DFT results

| Crystal | Symmetry | Theory | Remark | Result |
|---|---|---|---|---|
| Sc2CI2 | R-3m | DFT-HSE06 | with a gap too narrow to bar tunnelling | DIBL (n-type device) 96 mV/V; NMOS subthreshold slope 76 mV per decade |
| Hg(OH)F | P212121 | DFT-HSE06 | - | DIBL (n-type device) 44 mV/V; electron mobility along the channel 28.8 cm²/Vs; Fröhlich scattering rate of electrons in the channel 151.1 per ps; NMOS subthreshold slope 69 mV per decade |